Calculated properties

We ran SevenNet-l3i5 (machine-learned potential) on orthorhombic VLuPO [Pmma] and found that its Debye temperature Θ_D from the average sound velocity is 298.5 K.

When tetragonal gold nickel phosphide (AuNiP) [P4/nmm] is calculated with DFT (LDA), the enthalpy of formation is -0.10 eV atom⁻¹.

We ran DFT-r2SCAN on tetragonal indium bismuth tantalum oxide (InBiTa2O8) [I-4] (at the lattice parameters of InBiV2O8) and found that its direction-averaged hole mass m_h (harmonic mean) is 2.616 m₀.

We ran DFT-PBEsol on CaZrO3 [Cmcm] and found that its direction-averaged hole mass m_h (harmonic mean) is 0.959 m₀.